First-principles data

[r2SCAN] Cu in Fm-3m, cleavage through a sheet of S on Cu sites in the (100) plane, 3.92 S per nm² or 1 per 4 primitive cells of the plane, neutral cell, cut between atomic planes 1.79 Å apart: traction (at a rigid opening of 2.2 Å) = 3.82 GPa